Computed values

At the rev-vdW-DF2 level, Ir substituting for one Al atom at a depth of 4.4 Å in Al/Ir-terminated IrAl(110) shows a perpendicular height of iridium measured from the outermost atoms of the clean surface of -4.36 Å, a deviation of the iridium atom from the regular lattice position of 0.04 Å, a d(Ir–nearest Ir) of 2.61 Å, a distance from the iridium atom to its nearest aluminum neighbor of 2.95 Å, a net charge on iridium (Bader partitioning) of -0.28 e and a maximum displacement of the host atoms of 0.10 Å.
At the rev-vdW-DF2 level, Ir in place of one Al atom in the top plane of the Al-terminated Al3Ti(110) surface shows a perpendicular height of iridium measured from the outermost atoms of the clean surface of -0.22 Å, a deviation of the iridium atom from the regular lattice position of 0.22 Å, a distance from the iridium atom to its nearest aluminum neighbor of 2.46 Å, a distance from the iridium atom to its nearest titanium neighbor of 2.68 Å, a net charge on iridium (Bader partitioning) of -2.60 e and a maximum displacement of the host atoms of 0.13 Å.